Formula; Symmetry; Functional; Remark; Electron band mass [m0]
CsTlK₂I₄; P2/m, #10; MS-PBEl; -; 0.68
MgBeGe₂As₄; I4̄, #82; DFT-HSE06; -; 0.21
MgV2Br6; C2/m; HSE06+D3(BJ); "not the ground state; doubtful"; 0.84
KInSi; P6̄m2, #187; GAM; doubtful; 0.57
ordered Mg₀.₂₅Cd₀.₂₅Zn₀.₅Se; P4̄2m, #111; DFT-PBEsol; -; 0.11
MgGa₂Se₄; Fd3̄m, #227; SCAN; -; 0.36
Mg₃Zn₃S₄Se₂; P3m1, #156; TASK; -; 0.28
Na₂Li₄AcScP₄; C2/m, #12; vdW-DF-cx; doubtful; 0.50